Computed values

monoclinic hafnium oxide, lithium at an interstitial site complexed with a substitutional magnesium impurity at the hafnium site, charge 0, spin 1/2, about C1 symmetry, nucleus: Hf with 7 O at 2.03 to 2.23 Å, 2.18 Å from the atom with the most spin; DD-PBE0 on HSE06 geometries (remark: this charge is never the stable one; the isotropic part lacks core polarization); isotropic component of the ¹⁷⁷Hf hyperfine tensor -16.8 MHz; ¹⁷⁷Hf dipolar HFC A_dip (A∥ = A_iso + 2A_dip) -0.72 MHz